First-principles data

Formula & Case & Method & Remark & Solute segregation energy from the preferred site in bulk molybdenum (negative for binding) [eV] \\
\hline
Cl diffusion along the Σ3 (110) twist grain boundary in bcc Mo & - & RPBE & the same calculation in r2SCAN missed its lab check & -0.53 \\
Nb diffusion along the coincidence interface of Mo(110) with Ti-terminated TiN(111) & matched at 14:13 surface cells, rotated by 0.8°, TiN strained by 0.2% and -2.7% & RPBE & the same calculation in r2SCAN missed its lab check; an idealized interface & 0.08 \\